Calculated properties

| Crystal | Symmetry | Case | Functional | Remark | Lowest zone-center optical phonon frequency (negative if imaginary) [cm-1] |
|---|---|---|---|---|---|
| titanium orthosilicate | Cmmm, no. 65 | -1.5% (001) biaxial strain | PET-MAD-S 1.6 (machine-learned potential) | - | 126.7 |
| Ge<sub>5</sub>Si | P2/m, no. 10 | - | SevenNet-l3i5 (machine-learned potential) | - | 62.51 |
| ordered W<sub>0.25</sub>Mo<sub>0.75</sub>N | C2/m, no. 12 | - | PET-OMAD-S (machine-learned potential) | - | -74.23 |
| Ti<sub>2</sub>CdN<sub>2</sub> | P4mm, no. 99 | - | PET-OMAD-S (machine-learned potential) | - | 35.07 |
| cristobalite-like boron orthophosphate | - | +1.5% (001) biaxial strain | MACE-MPA-0+D3(BJ) (machine-learned potential) | - | 216.6 |
| ordered AlTe<sub>0.375</sub>Se<sub>0.25</sub>S<sub>0.375</sub> | P4mm, no. 99 | - | SevenNet-0 (machine-learned potential) | doubtful: it relaxed to a cell whose proportions differ from the given one's by over 8% | -32.64 |
| tin(II) sulfide | - | two-dimensional crystal | DFT (PBE) | - | 50.68 |
| PbSi3C4 | P3m1 | +1.5% uniaxial strain along [11-20], other dimensions held | DFT (PBE) | - | 90.84 |
| InLiO | P4/mmm, no. 123 | biaxially strained by +4.5% in the (110) plane, cell otherwise fixed | DFT (PBEsol) | - | 81.95 |
| AgCuHgI<sub>4</sub> | P222, no. 16 | - | DFT (PBE) | - | 26.19 |
| MnZnCo4S8 | F-43m | - | PET-OMat-S (machine-learned potential) | - | 134.0 |
| VIrSi | F-43m, no. 216 | - | PET-OMat-S (machine-learned potential) | - | 246.7 |